{"formula": "unsupported (110) nanosheet comprising 8 cationic layers of m-HfO₂ (P21/c)", "case": "surface loading of 1 H₂O for every 38 Å² of each face", "xc": "PBEsol on r2SCAN+rVV10 geometries", "remark": "the same calculation in r2SCAN+rVV10 missed its lab check", "surface energy (mean of both faces, relative to the crystal and free H2O at 0 K) [J/m2]": 0.72, "energy change from the bare film (per H2O taken up, negative if favorable) [eV]": -1.904}
{"formula": "slab model of the tetragonal ZrO₂ (100) surface (P42/nmc, free-standing, 8 cation layers)", "case": "3 O removed from each face of the 37 Å² slab cell with 2 F added for each one, indexed using cell edges of 3.6, 3.6 and 5.2 Å", "xc": "PBEsol on r2SCAN+rVV10 geometries", "remark": "not checked against measurements; it may have no barrier to the lower form; only metastable", "surface energy (mean of both faces, relative to the crystal and free HF and H2O at 0 K) [J/m2]": -0.75, "energy relative to the bulk monoclinic (P21/c) phase and free HF and H2O at 0 K [meV per cation]": -141.4, "magnitude of the difference between its faces' vacuum levels [eV]": 0.11}
{"formula": "4-cation-layer unsupported (101) slab of anatase TiO₂ (space group I41/amd)", "case": "(2×1) surface cell of 39 Å², 2 NH₃ adsorbed per side", "xc": "PBEsol on r2SCAN+rVV10 geometries", "remark": "not checked against measurements", "surface energy (mean of both faces, relative to the crystal and free NH3 at 0 K) [J/m2]": -0.13, "energy change from the bare film (per NH3 taken up, negative if favorable) [eV]": -0.861}
{"formula": "Ir", "sg": "Fm3̄m", "case": "(111) surface plane, no reconstruction", "xc": "PBEsol", "remark": "not checked against measurements", "surface energy [J/m2]": 2.67}
{"formula": "CoSi₂", "sg": "Fm3̄m", "case": "(111) surface plane, outer planes as cut: Si/Co/Si/Si at depths of 0.0/0.8/1.5/3.1 Å", "xc": "optB88-vdW//rev-vdW-DF2", "remark": "not checked against measurements", "surface energy [J/m2]": 1.51}
{"formula": "a free-standing (-111) film of 3 cation layers cut from monoclinic (P21/c) Hf0.5Zr0.5O2", "case": "Hf and Zr in alternate planes, with 4 × (O replaced by 2 F) on each face per 44 Å² cell", "xc": "LDA on r2SCAN+rVV10 geometries", "remark": "not checked against measurements", "surface energy (mean of both faces, relative to the crystal and free HF and H2O at 0 K) [J/m2]": -1.20, "energy relative to the bulk monoclinic (P21/c) phase and free HF and H2O at 0 K [meV per cation]": -549.3, "energy change from the bare film (per O replaced by 2 F, taking up HF and giving off H2O, negative if favorable) [eV]": -1.746, "magnitude of the difference between its faces' vacuum levels [eV]": 0.02}
{"formula": "Rh₂Si", "sg": "Pnma", "case": "(101) surface plane, outer planes as cut: Rh/Si/Rh/Rh at depths of 0.0/0.2/0.6/1.4 Å, axes: 5.5 × 3.9 × 7.4 Å", "xc": "optB88-vdW//rev-vdW-DF2", "remark": "not checked against measurements", "surface energy [J/m2]": 2.27}
{"formula": "Ni₂Si", "sg": "Pnma", "case": "(011) surface plane, outer planes as cut: Ni2/Ni2/Si2/Si2 at depths of 0.0/0.9/1.0/1.9 Å, axes: 5.0 × 3.7 × 7.0 Å", "xc": "r2SCAN+rVV10//rev-vdW-DF2", "remark": "not checked against measurements", "surface energy [J/m2]": 2.73}
{"formula": "free-standing (0001) film of 6 cation layers cut from layered hexagonal (P63/mmc) AlN", "case": "indices defined for lattice constants 3.3, 3.3, 4.1 Å, nothing adsorbed", "xc": "HSE06 on r2SCAN+rVV10 geometries", "remark": "not checked against measurements", "surface energy (mean of both faces) [J/m2]": 0.89, "energy relative to the bulk wurtzite (P63mc) phase [meV per cation]": 400.1, "energy of the crystal that it was cut from relative to the bulk wurtzite (P63mc) phase [meV per cation]": 227.8, "magnitude of the difference between its faces' vacuum levels [eV]": 0.00}
{"formula": "TiN", "sg": "Fm3̄m", "case": "(113) surface plane, N-terminated (111) vicinal, no reconstruction, lowest-energy step termination at mid-range μ in PBEsol, lowest CN = 3 (N), N step excess of −0.33 atoms per period over bulk and terrace contributions", "xc": "RPBE on rescaled PBEsol geometries", "remark": "not checked against measurements", "surface energy (chemical potentials midway between the pure elements' limits) [J/m2]": 1.95}